Calculated properties

crystal, symmetry, system, theory, result
Mg2NiCd, "Fm-3m, #225", -, SCAN, D(E) averaged from about 0.2 eV below to about 0.2 eV above E_F 0.379 states/eV per atom; average Fermi velocity 8.696 10⁵ m/s
NbMoPt6, "P4/mmm, #123", (001) in-plane biaxial strain of -1.5%, r²SCAN+SOC, D(E) averaged from about 0.2 eV below to about 0.2 eV above E_F 0.728 states/eV per atom; largest local spin magnetic moment μ_spin 1.861 Bohr magnetons; maximum magnitude of the site-projected orbital moment 0.053 Bohr magnetons